DFT results

wurtzite AlN with Ca on 8.33% of the cation sites and Ta on 4.17% of the cation sites, stress-free, one quasi-random Al42Ca4Ta2N48 cell by LDA (remark: the same calculation in r2SCAN+rVV10 missed its lab check) → thickness-mode electromechanical coupling coefficient kt² 11.2 %
B-doped wurtzite GaN with B on 8.33% of cation sites, (0001) film at -1% biaxial strain, one quasi-random Ga44B4N48 cell by r2SCAN+rVV10 (remark: not checked against measurements) → thickness-mode electromechanical coupling coefficient kt² 0.4 %
wurtzite AlN with Sc on 8.33% of the cation sites, (0001) film at +1% biaxial strain, one quasi-random Al44Sc4N48 cell by PBEsol (remark: the same calculation in r2SCAN+rVV10 missed its lab check) → thickness-mode electromechanical coupling coefficient kt² 13.9 %
wurtzite AlN with B on 8.33% of the cation sites and Y on 8.33% of the cation sites, stress-free, one quasi-random Al40B4Y4N48 cell by PBEsol (remark: the same calculation in r2SCAN+rVV10 missed its lab check) → thickness-mode electromechanical coupling coefficient kt² 9.7 %
wurtzite AlN with 8.33% B and 8.33% Lu on the cation sublattice, stress-free, one quasi-random Al40B4Lu4N48 cell by HSE06 (remark: the same calculation in r2SCAN+rVV10 missed its lab check) → thickness-mode electromechanical coupling coefficient kt² 7.7 %
wurtzite AlN with 8.33% Mg and 8.33% Si on the cation sublattice, (0001) film at -1% biaxial strain, one quasi-random Al40Mg4Si4N48 cell by r2SCAN (remark: the same calculation in r2SCAN+rVV10 missed its lab check) → thickness-mode electromechanical coupling coefficient kt² 4.8 %
wurtzite GaN with Sc on 16.7% of the cation sites, with the dopants filling adjacent basal planes in turn, stress-free, Ga40Sc8N48 cell by r2SCAN (remark: not checked against measurements) → thickness-mode electromechanical coupling coefficient kt² 1.9 %
wurtzite GaN with Mg on 2.08% of the cation sites and O on 2.08% of the anion sites, stress-free, one quasi-random Ga47MgN47O cell by r2SCAN (remark: not checked against measurements) → thickness-mode electromechanical coupling coefficient kt² 1.5 %
wurtzite ZnO with 8.33% Na and 8.33% Al on the cation sublattice, stress-free, one quasi-random Zn40Na4Al4O48 cell by PBEsol (remark: not checked against measurements) → thickness-mode electromechanical coupling coefficient kt² 8.3 %
La-doped wurtzite Al$_{0.67}$Sc$_{0.33}$N with La on 8.33% of cation sites, (0001) film at -3% biaxial strain, one quasi-random Al28Sc16La4N48 cell by PBEsol (remark: the same calculation in r2SCAN+rVV10 missed its lab check) → thickness-mode electromechanical coupling coefficient kt² 9.7 %
wurtzite AlN with Be on 12.5% of the cation sites and Si on 12.5% of the cation sites, stress-free, one quasi-random Al36Be6Si6N48 cell by LDA (remark: the same calculation in r2SCAN+rVV10 missed its lab check) → thickness-mode electromechanical coupling coefficient kt² 6.2 %
Sc-doped wurtzite GaN with Sc on 33.3% of cation sites, filling adjacent (0001) planes one after another, stress-free, Ga32Sc16N48 cell by LDA (remark: not checked against measurements) → thickness-mode electromechanical coupling coefficient kt² 3.3 %
wurtzite AlN with 8.33% Mg and 8.33% Hf on the cation sublattice, (0001) film at -2% biaxial strain, one quasi-random Al40Mg4Hf4N48 cell by LDA (remark: the same calculation in r2SCAN+rVV10 missed its lab check) → thickness-mode electromechanical coupling coefficient kt² 7.4 %
wurtzite GaN with Lu on 16.7% of the cation sites, (0001) film at -1% biaxial strain, one quasi-random Ga40Lu8N48 cell by PBEsol (remark: not checked against measurements) → thickness-mode electromechanical coupling coefficient kt² 2.9 %
wurtzite AlN with 2.08% Li and 4.17% Hf on the cation sublattice, stress-free, one quasi-random Al45Hf2LiN48 cell by LDA (remark: the same calculation in r2SCAN+rVV10 missed its lab check) → thickness-mode electromechanical coupling coefficient kt² 10.6 %
Mg-doped wurtzite Al$_{0.67}$Sc$_{0.33}$N with 6.25% cation substitution and compensating N vacancies on 2.08% of N sites, stress-free, one quasi-random Al29Sc16Mg3N47 cell by HSE06 (remark: the same calculation in r2SCAN+rVV10 missed its lab check) → thickness-mode electromechanical coupling coefficient kt² 25.2 %
wurtzite AlN with 16.7% Mg and 16.7% Ge on the cation sublattice, stress-free, one quasi-random Al32Mg8Ge8N48 cell by LDA (remark: the same calculation in r2SCAN+rVV10 missed its lab check) → thickness-mode electromechanical coupling coefficient kt² 6.8 %
w-Al$_{0.67}$Sc$_{0.33}$N:(Be,O) with Be substituting 2.08% of cations and O substituting 2.08% of anions, stress-free, one quasi-random Al31Sc16BeN47O cell by HSE06 (remark: the same calculation in r2SCAN+rVV10 missed its lab check) → thickness-mode electromechanical coupling coefficient kt² 22.0 %
w-GaN:Sc with Sc at 25% of cation sites, located in every other (0001) cation plane, stress-free, Ga36Sc12N48 cell by r2SCAN (remark: not checked against measurements) → thickness-mode electromechanical coupling coefficient kt² 3.9 %
wurtzite AlN with La on 25% of the cation sites, with the dopants confined to every second basal plane, stress-free, Al36La12N48 cell by r2SCAN+rVV10 (remark: this method missed its lab check) → thickness-mode electromechanical coupling coefficient kt² 1.5 %
Y-doped wurtzite GaN with Y on 33.3% of cation sites, (0001) film at -1% biaxial strain, one quasi-random Ga32Y16N48 cell by LDA (remark: not checked against measurements) → thickness-mode electromechanical coupling coefficient kt² 9.1 %
wurtzite AlN with 12.5% B and 12.5% Gd on the cation sublattice, stress-free, one quasi-random Al36B6Gd6N48 cell by LDA (remark: the same calculation in r2SCAN+rVV10 missed its lab check) → thickness-mode electromechanical coupling coefficient kt² 8.0 %
wurtzite-type AlN with Y substituting 16.7% of the cations in c-axis-oriented columns, stress-free, Al40Y8N48 cell by HSE06 (remark: the same calculation in r2SCAN+rVV10 missed its lab check) → thickness-mode electromechanical coupling coefficient kt² 8.8 %
wurtzite Al0.75Sc0.25N with Si on 6.25% of the cation sites and compensating vacancies on 2.08% of the cation sites, (0001) film at +1% biaxial strain, one quasi-random Al32Sc12Si3N48 cell by r2SCAN (remark: the same calculation in r2SCAN+rVV10 missed its lab check) → thickness-mode electromechanical coupling coefficient kt² 19.1 %